Computed values

Q: What does r2SCAN give for GaZnIrNi [F-43m]?
A: The plasma energy ħω_p is 5.93 eV, the rms electron group velocity at E_F is 6.23 ×10⁵ m/s, the resistivity–mean free path product (ρλ) is 10.4 ×10⁻¹⁶ Ω m² and the current spin polarization is 13 %.